Computed values

| Crystal | Space group | System | Functional | Remark | max. displacement of host atoms [Å] |
|---|---|---|---|---|---|
| YCuIn5 | P4/mmm | neutral Y interstitial, 28-atom cell | DFT (r2SCAN) | - | 0.671 |
| D019 Mg3Y | P63/mmc | neutral H interstitial, 24-atom cell | DFT (r2SCAN) | - | 0.107 |
| ordered Sn0.8Ge0.2Te | C2/m | neutral oxygen interstitial, supercell of 30 atoms | DFT (r2SCAN) | - | 0.537 |
| ZnPo | F-43m | neutral F interstitial, 32-atom cell | DFT (r2SCAN) | - | 0.432 |
| HfZr3Se6Te2 | P3m1 | neutral tellurium self-interstitial, supercell of 36 atoms | r2SCAN+D3(BJ) | - | 0.604 |
| NbRuPt2 | P4/mmm | neutral hydrogen interstitial, supercell of 32 atoms | DFT (r2SCAN) | - | 0.114 |
| ordered Ga0.375Al0.625Sb | R3m | neutral antimony self-interstitial, supercell of 48 atoms | DFT (r2SCAN) | - | 2.342 |
| PtNi2Cu3 | Cm | neutral O interstitial, 36-atom cell | DFT (PBEsol) | - | 0.270 |
| Y4AsSe3 | Cmmm | neutral selenium self-interstitial, supercell of 32 atoms | DFT (r2SCAN) | - | 0.521 |
| SrTeO4 | I4_1/a | neutral hydrogen interstitial, supercell of 24 atoms | hybrid DFT (HSE06) | - | 0.623 |
| Mg3Cd5S6Se2 | Cm | neutral magnesium self-interstitial, supercell of 32 atoms | DFT (r2SCAN) | - | 1.765 |
| HfWO5 | C2/m | neutral xenon interstitial, supercell of 28 atoms | DFT (r2SCAN) | - | 0.390 |
| AgCrTiS4 | P2/m | neutral chromium self-interstitial, supercell of 28 atoms | DFT (r2SCAN) | - | 0.130 |
| La3GeSe2 | Immm | neutral Se interstitial, 30-atom cell | DFT (r2SCAN) | - | 0.280 |
| Ca5InSi2 | Fmmm | neutral indium antisite on the silicon site, supercell of 32 atoms | DFT (r2SCAN) | - | 0.164 |
| CdSn2S3 | Imm2 | neutral cadmium self-interstitial, supercell of 30 atoms | r2SCAN+rVV10 | - | 1.665 |
| In2GaAlP4 | Pc | neutral aluminum self-interstitial, supercell of 32 atoms | DFT (r2SCAN) | - | 1.612 |
| Pb4CdS5 | Immm | neutral lead self-interstitial, supercell of 30 atoms | DFT (r2SCAN) | - | 1.103 |
| Mg2Al2Se3Te2 | P-3m1 | neutral Se vacancy (4-fold site), 36-atom cell | r2SCAN+D3(BJ) | - | 0.748 |
| Ba2ZrTiO6 | P4mm | neutral Zr interstitial, 30-atom cell | DFT (r2SCAN) | - | 0.604 |
| BaSr3Pd | I4mm | neutral Ba interstitial, 25-atom cell | DFT (r2SCAN) | - | 2.400 |
| BaPdN | P42/mmc | neutral H interstitial, 24-atom cell | DFT (r2SCAN) | - | 0.187 |
| Ga3B5N4As4 | Cm | neutral As-on-Ga antisite (next to 2 N), 32-atom cell | DFT (r2SCAN) | - | 0.127 |
| GeSiC | Cm | neutral silicon vacancy (next to 1 C), supercell of 36 atoms | DFT (r2SCAN) | - | 0.388 |
| Ca2MgPd3Sb4 | P-4m2 | neutral antimony self-interstitial, supercell of 30 atoms | DFT (r2SCAN) | - | 1.413 |
| Hf2Zr2TiSe10 | P3m1 | neutral oxygen interstitial, supercell of 45 atoms | r2SCAN+D3(BJ) | - | 2.548 |
| CaCuF6 | R-3 | neutral hydrogen interstitial, supercell of 32 atoms | DFT (r2SCAN) | - | 0.353 |
| PdCuTe4 | P2/m | neutral hydrogen interstitial, supercell of 24 atoms | DFT (r2SCAN) | - | 0.241 |
| SrMg6Zn4 | P-6m2 | neutral magnesium self-interstitial, supercell of 33 atoms | DFT (r2SCAN) | - | 1.611 |
| Cs2Li4AsSb | Pmm2 | neutral O interstitial, 32-atom cell | DFT (r2SCAN) | - | 0.506 |
| PbSn5Se6 | C2/m | neutral F interstitial, 36-atom cell | DFT (r2SCAN) | doubtful: the cells may differ in a second way, such as a distortion that only some of them made, so their differences needn't come from the stated change | 0.382 |
| In3Ga4P6As | Cm | neutral indium self-interstitial, supercell of 28 atoms | DFT (r2SCAN) | - | 2.381 |